{"formula": "a-InGaZnO4 (low density, 4.75 g/cc)", "case": "O atom (bonded to 3 In and 1 Zn; 3.76 Å from the defect) at an O vacancy (charge +2; the missing O was bonded to 1 In and 2 Ga; nearest metals Ga at 1.9 Å, Ga at 2.0 Å, In at 2.4 Å, Ga at 3.3 Å and Ga at 3.5 Å)", "xc": "LAK on r2SCAN geometries", "remark": "such values missed their lab check; a learned potential made the glass", "¹⁷O quadrupole coupling C_Q (eQV_zz/h) [MHz]": 2.69}